Crystal; Space group; System; Theory; Remark; Result; measured
TaMo3; P4/mmm; neutral Mo vacancy (next to 4 Mo and 4 Ta), 32-atom cell, Ta-rich; r²SCAN+D3(BJ)-ATM+SOC; doubtful: it includes the strain energy of another functional's geometry; formation energy 3.8 eV; -
Hf3Zr3In; P6_3/m, #176; -; HSE06; -; DOS within ~0.4 eV of E_F 0.696 states/eV per atom; -
SrCuZn2Ga; Imm2; -; PBEsol; without LO-TO splitting; highest Γ-point phonon frequency 194 1/cm; -
Cd3SSe2; P31m, #157; N_Se defect (site 2 of 2), 8.33% N-doped; r²SCAN; -; "unit cell dimension a 7.329 Å; c lattice constant 6.939 Å; mean distance between the dopant and its 4 nearest neighbours 2.192 Å; atomic volume change ΔΩ/Ω_0 -3.231 %"; -
InGa4P4Sb; Imm2, #44; -; HSE06; -; E_form -0.4 eV/atom; -
Nb5Te4; I4/m; Rh substituting for Nb (12-fold site), 1 in 15; HSEsol; doubtful: the cells may differ in a second way, such as a distortion that only some of them made, so their differences needn't come from the stated change; DOS within ~0.4 eV of E_F 0.230 states/eV per atom; -
W3MoS3Te5; P1; -; HLE17; -; "calculated largest spacing between adjacent energy levels near the Fermi level 0.567 eV; calculated energy gap between occupied and unoccupied states 0.567 eV"; -
Sc2N; R-3m, #166; -; r²SCAN; -; "unit cell dimension a 3.222 Å; c lattice constant 32.20 Å; density 3.578 g/cm^3; average nearest-neighbor distance ⟨d_NN⟩ 2.225 Å; shortest nearest-neighbor distance 2.223 Å"; -
Ta3Al; Pm-3n, #223; Zr_Ta defect, site fraction 1/24; PBEsol; -; DOS within ~0.4 eV of E_F 1.176 states/eV per atom; -
SrSiAs2; -; (110)-oriented film, ~10 Å thick, indexed on the ordered crystal's axes; r²SCAN; -; E_vac − E_CBM 3.1 eV; -
Ga8Te3Se4S; P1, #1; Bi_Se defect (site 3 of 4), site fraction 1/8; M06-SX; doubtful; "net spin magnetic moment per cell 0.500 Bohr magnetons; largest local magnetic moment (spin contribution) 0.147 Bohr magnetons"; -
WN; I4_1md, #109; -; r²SCAN; -; "unit cell dimension a 2.876 Å; c lattice constant 9.837 Å; density 16.15 g/cm^3; average nearest-neighbor distance ⟨d_NN⟩ 2.161 Å; mean interatomic distance between tungsten and its 6 nearest neighbouring atoms 2.190 Å"; WN (phase not stated): density 15940 kg/m³
Mo2Ru3Co2; P3m1, #156; Ti_Mo defect (site 1 of 4), 25% Ti-doped; PBEsol; doubtful; net spin magnetic moment per cell 4.096 Bohr magnetons; -
SrH4N2; I4_1/amd, #141; -; r²SCAN; -; E_form -0.7 eV/atom; formation enthalpy -83.2 kcal/mol, or -0.515 eV/atom (298 K)
TlPbBr3; Cmcm, #63; (110) surface, film 12.4 angstroms in thickness; r²SCAN+rVV10; doubtful: it includes the strain energy of another functional's geometry; surface formation energy 0.3 J/m²; -
TaNbMo2S8; Pmm2; neutral Mo vacancy (site 1 of 2), 24-atom cell; OFR2; -; DOS within ~0.4 eV of E_F 0.705 states/eV per atom; -